[r²SCAN] Ge3SiO (P3, #143): net spin moment = 0.00 Bohr magnetons per atom
[r²SCAN] Rb2Zn2ZrSeS4 (Cmcm, #63): net spin moment = 0.00 Bohr magnetons per atom
[r²SCAN] V4WMo3O22 (Cc): net spin moment = 0.00 Bohr magnetons per atom
[r²SCAN] RhIr3Ge4 (Pm): net spin moment = 0.00 Bohr magnetons per atom
[HSE06+D3] LuGaS2 (R-3m, #166): net spin moment = 0.00 Bohr magnetons per atom
[r²SCAN] CaSnO3 (R-3, #148): net spin moment = 0.00 Bohr magnetons per atom
[r²SCAN] Sc3Mg6ReAg8Sn9 (Imm2): net spin moment = 0.00 Bohr magnetons per atom
[r²SCAN] Ba6PdGe14Si9O54 (P3, #143): net spin moment = 0.00 Bohr magnetons per atom
[r2SCAN+rVV10] Ca2BiAlO6 (P21/c, #14): net spin moment = 0.00 Bohr magnetons per atom
[r2SCAN+rVV10] PtP4F12 (I-43m): net spin moment = 0.00 Bohr magnetons per atom
[r2SCAN+rVV10] Gd3NTe3 (P21/c, #14): net spin moment = 0.00 Bohr magnetons per atom
[r²SCAN] CsKLi2Mn4As4 (P4mm, #99): net spin moment = 0.00 Bohr magnetons per atom
[r²SCAN] Ag2HgGeSe2S2 (P1, #1): net spin moment = 0.00 Bohr magnetons per atom
[r2SCAN+rVV10] BaCuSi (P213, #198): net spin moment = 0.00 Bohr magnetons per atom
[r²SCAN] NiHf(BO3)2 (R-3, #148): net spin moment = 0.00 Bohr magnetons per atom
[r2SCAN+U] Y3Fe3Sc2O12 (Ia-3d, #230): net spin moment = 0.00 Bohr magnetons per atom